Computed values

When HgBrCl in Pmmn, No. 59 is calculated with HSE06+D3, the theoretical band-gap energy is 2.54 eV.